Calculated properties

PBE0-D3(BJ)//ωB97X-D3(BJ) run on formation of SiH(CH3)2(N(CH3)2) and CH3SiH2SiH3 by gas-phase ligand metathesis of Si(CH3)3(N(CH3)2) with Si2H6 (remark: not checked against measurements) finished: activation enthalpy at 298 K relative to the separated reactants on the singlet surface = 257.1 kJ mol⁻¹
optB88-vdW//PBE0-D3(BJ) run on gas-phase reaction Al(CH3CH(CH2)CH3)2Cl → Al(CH3CH(CH2)CH3)(CH3)Cl + CH3CHCH2 (remark: the same calculation in ωB97M-V missed its lab check on main-group barriers) finished: activation enthalpy at 298 K (one step) = 128.3 kJ mol⁻¹
PW6B95-D3(BJ)//ωB97X-D3(BJ) run on gas-phase reaction Hf(CH3O)3Cp + SiF(OH)(OSiH3)2 → Hf(OSiF(OSiH3)2)(CH3O)3 + CpH, second reactant: a molecular model of a silanol beside a fluoride; surface modeled: silica (remark: not checked against measurements) finished: activation enthalpy at 298 K relative to the separated reactants on the singlet surface = 17.3 kJ mol⁻¹
r2SCAN-D4//PBE0-D3(BJ) run on gas-phase reaction PtMe2(cod) + H2O → PtMe(OH)(cod) + CH4, cod: 1,5-cyclooctadiene (remark: not checked against measurements; the barrier from the reactants' complex may be much higher) finished: ΔH‡ (298 K), one step, relative to separated reactants = 110.6 kJ mol⁻¹
r2SCAN-D4//ωB97X-D3(BJ) run on gas-phase ligand-exchange reaction Ti(CH3)Cl3 + SiH2Cl2 → TiCl4 + SiH2ClCH3 (remark: not checked against measurements) finished: activation enthalpy at 298 K relative to the separated reactants on the singlet surface = 98.0 kJ mol⁻¹
ωB97M-V//PBE0-D3(BJ) run on gas-phase reaction VO(OiPr)3 → VO(OH)(OiPr)2 + propene (remark: not checked against measurements) finished: enthalpy of activation at 298 K (one step) = 239.4 kJ mol⁻¹, single-step barrier height in Gibbs free energy at 298 K and 1 bar = 232 kJ mol⁻¹, single-step barrier height in Gibbs free energy at 500 K and 1 bar = 228 kJ mol⁻¹, single-step barrier height in Gibbs free energy at 700 K and 1 bar = 223 kJ mol⁻¹
PBE0-D3(BJ) run on the gas-phase reaction PdCp(allyl) + H2O → PdCp(OH) + propene (remark: not checked against measurements; the saddle lies below the separated products; the products need a change of spin; the barrier from the reactants' complex may be much higher) finished: ΔH‡ (298 K), one step, relative to separated reactants = 91.8 kJ mol⁻¹, entropy of activation at 298 K and 1 bar (elementary step, from separated reactants) = -149 J/(mol K)
CCSD(T)//PBE0-D3(BJ) run on the gas-phase reaction MoF5 + NH3 → MoF4(NH2) + HF (remark: not checked against measurements; the reactants first form a complex; the barrier from the reactants' complex may be much higher) finished: ΔH‡ (298 K), one step, relative to separated reactants = -11.1 kJ mol⁻¹
ωB97M-V//ωB97X-D3(BJ) run on the gas-phase silylation TaBr5 + SiHCl3 → Ta(SiCl3)Br4 + HBr (remark: not checked against measurements) finished: activation enthalpy at 298 K relative to the separated reactants on the singlet surface = 139.2 kJ mol⁻¹
PW6B95-D3(BJ)//ωB97X-D3(BJ) run on Al(C2H5)3 + CH3OH → Al(C2H5)2(CH3O) + C2H6 (gas-phase protonolysis) (remark: the same calculation in ωB97M-V missed its lab check on activation energies) finished: activation enthalpy at 298 K relative to the separated reactants on the singlet surface = -23.5 kJ mol⁻¹
CCSD(T)//PBE0-D3(BJ) run on gas-phase reaction SiF2(CH3)2 → SiF2CH2 + CH4 (remark: the same calculation in ωB97M-V missed its lab check on main-group barriers) finished: activation enthalpy at 298 K (one step) = 391.5 kJ mol⁻¹
r2SCAN+rVV10//PBE0-D3(BJ) run on gas-phase reaction AlH2(dmap) → AlH(CH3N(CH2)CH2CH(CH3)O) + H2, dmap: 1-dimethylamino-2-propoxide (remark: the same calculation in ωB97M-V missed its lab check on main-group barriers) finished: activation enthalpy at 298 K (one step) = 204.1 kJ mol⁻¹
r2SCAN-D4//PBE0-D3(BJ) run on gas-phase reaction cyclo[C(CH(CH3)2)CH2CH2CH(CH3)CH2CH] → cyclo[C(CH(CH3)2)CHCH2CH(CH3)CHCH] + H2 (remark: the same calculation in ωB97M-V missed its lab check on main-group barriers) finished: activation enthalpy at 298 K (one step) = 232.4 kJ mol⁻¹
PBE0-D3(BJ) run on gas-phase reaction GaH3 + HF → GaH2F + H2 (remark: not checked against measurements; the barrier from the reactants' complex may be much higher) finished: ΔH‡ (298 K), one step, relative to separated reactants = 9.5 kJ mol⁻¹, entropy of activation at 298 K and 1 bar (elementary step, from separated reactants) = -123 J/(mol K)
r2SCAN-D4//PBE0-D3(BJ) run on gas-phase reaction NiHBr → Ni + HBr (remark: not checked against measurements; the saddle lies below the separated products; the program warned about an electronic state) finished: enthalpy of activation at 298 K (one step) = 174.1 kJ mol⁻¹
r2SCAN-D4//PBE0-D3(BJ) run on gas-phase reaction Pt(CH3)2(cod) → Pt(cyclo[CH2CH2CHCHCH2CHCHCH])(CH3) + CH4, cod: 1,5-cyclooctadiene (remark: the same calculation in ωB97M-V missed its lab check on main-group barriers; a bond opens before this saddle, over an unknown barrier) finished: activation enthalpy at 298 K (one step) = 223.3 kJ mol⁻¹
ωB97M(2)//PBE0-D3(BJ) run on gas-phase reaction Si(NMe2)3(OEt) → Si(NMe2)3(OH) + C2H4 (remark: not checked against measurements) finished: enthalpy of activation at 298 K (one step) = 268.7 kJ mol⁻¹
ωB97M(2)//PBE0-D3(BJ) run on gas-phase reaction Ge(NiPr2)4 → Ge(NHiPr)(NiPr2)3 + propene (remark: not checked against measurements) finished: enthalpy of activation at 298 K (one step) = 263.1 kJ mol⁻¹
ωB97M-V//ωB97X-D3(BJ) run on gas-phase reaction Hf(MeCp)2(CH3)2 + SiH3NHSiH3 → Hf(N(SiH3)2)(MeCp)(CH3)2 + MeCpH, second reactant: a molecular model of an imide bridge; surface modeled: silicon nitride; MeCpH: 1-methylcyclopentadiene (remark: not checked against measurements) finished: activation enthalpy at 298 K relative to the separated reactants on the singlet surface = 127.1 kJ mol⁻¹
ωB97M-V//ωB97X-D3(BJ) run on gas-phase reaction Hf(CH3O)3Cp + SiF(OH)(OSiH3)2 → Hf(OSiF(OSiH3)2)(CH3O)2Cp + CH3OH, second reactant: a molecular model of a silanol beside a fluoride; surface modeled: silica (remark: not checked against measurements; the saddle lies below the separated products) finished: activation enthalpy at 298 K relative to the separated reactants on the singlet surface = -57.9 kJ mol⁻¹
ωB97M-V//ωB97X-D3(BJ) run on Si(CH3)4 + HCl → SiCl(CH3)3 + CH4 (gas-phase protonolysis) (remark: this method missed its lab check on activation energies) finished: activation enthalpy at 298 K relative to the separated reactants on the singlet surface = 147.1 kJ mol⁻¹
r2SCAN-D4//PBE0-D3(BJ) run on the gas-phase reaction SiPh(OMe)3 + H2O → Si(OH)(OMe)3 + C6H6 (remark: not checked against measurements; the barrier from the reactants' complex may be much higher) finished: ΔH‡ (298 K), one step, relative to separated reactants = 124.6 kJ mol⁻¹
r2SCAN-D4//PBE0-D3(BJ) run on gas-phase reaction Pt(CH3)3Cp → Pt(CH3)Cp + C2H6 (remark: the same calculation in ωB97M-V missed its lab check on main-group barriers) finished: activation enthalpy at 298 K (one step) = 194.7 kJ mol⁻¹
CCSD(T)//PBE0-D3(BJ) run on gas-phase reaction YH3 + H2O → YH2(OH) + H2 (remark: not checked against measurements; the reactants first form a complex; the barrier from the reactants' complex may be much higher) finished: ΔH‡ (298 K), one step, relative to separated reactants = -108.7 kJ mol⁻¹
ωB97M-V//PBE0-D3(BJ) run on gas-phase reaction PtHMe(cod) → Pt(cod) + CH4, cod: 1,5-cyclooctadiene (remark: not checked against measurements; the saddle lies below the separated products) finished: enthalpy of activation at 298 K (one step) = 114.1 kJ mol⁻¹, single-step barrier height in Gibbs free energy at 298 K and 1 bar = 110 kJ mol⁻¹, single-step barrier height in Gibbs free energy at 500 K and 1 bar = 108 kJ mol⁻¹, single-step barrier height in Gibbs free energy at 700 K and 1 bar = 106 kJ mol⁻¹
optB88-vdW//PBE0-D3(BJ) run on gas-phase reaction Al(iPr-amd)Cl2 → Al(CH3)Cl2 + CH3CH(CH3)NCNCH(CH3)CH3, iPr-amd: N,N'-diisopropylacetamidinate (remark: the same calculation in ωB97M-V missed its lab check on main-group barriers; the saddle lies below the separated products; a bond opens before this saddle, over an unknown barrier) finished: activation enthalpy at 298 K (one step) = 226.2 kJ mol⁻¹
r2SCAN-D4//ωB97X-D3(BJ) run on gas-phase reaction Al(CH3)3 + B(OH)(OSiH3)2 → Al(OB(OSiH3)2)(CH3)2 + CH4, second reactant: a molecular model of boron's hydroxyl; surface modeled: silica (remark: not checked against measurements) finished: activation enthalpy at 298 K relative to the separated reactants on the singlet surface = -29.6 kJ mol⁻¹
r2SCAN-D4//ωB97X-D3(BJ) run on gas-phase reaction WCl5 + HOSiH2OSiH2OH → W(OSiH2OSiH2OH)Cl4 + HCl, second reactant: a molecular model of a pair of neighbouring silanols; surface modeled: silica (remark: not checked against measurements; a proton relay through the neighboring OH wasn't searched, and can be far lower; strong spin-orbit coupling is left out) finished: 298 K activation enthalpy for the doublet channel measured from the separated-reactant asymptote = -26.1 kJ mol⁻¹
ωB97M(2)//PBE0-D3(BJ) run on gas-phase reaction Hf(nPr)(OMe)3 → HfH(OMe)3 + propene (remark: not checked against measurements) finished: enthalpy of activation at 298 K (one step) = 140.5 kJ mol⁻¹
ωB97M-V//ωB97X-D3(BJ) run on gas-phase exchange reaction of (TMEDA)NiCl2 with Si2H6 yielding (TMEDA)NiHCl and SiH3SiH2Cl, tmeda: tetramethylethylenediamine (remark: not checked against measurements; the saddle lies below the separated products) finished: transition-state enthalpy relative to the separated reactants at 298 K for the triplet pathway = 77.3 kJ mol⁻¹
r2SCAN-D4//ωB97X-D3(BJ) run on the gas-phase ligand exchange MoCl4 + SiH(CH3)3 → MoHCl3 + SiCl(CH3)3 (remark: not checked against measurements) finished: transition-state enthalpy relative to the separated reactants at 298 K for the triplet pathway = 66.5 kJ mol⁻¹
ωB97M-V//PBE0-D3(BJ) run on gas-phase reaction SnMe4 + H2O → SnMe3(OH) + CH4 (remark: not checked against measurements; the barrier from the reactants' complex may be much higher) finished: ΔH‡ (298 K), one step, relative to separated reactants = 140.1 kJ mol⁻¹, single-step activation free energy from separated reactants at 298 K and 1 bar = 180 kJ mol⁻¹, single-step activation free energy from separated reactants at 500 K and 1 bar = 206 kJ mol⁻¹, single-step activation free energy from separated reactants at 700 K and 1 bar = 231 kJ mol⁻¹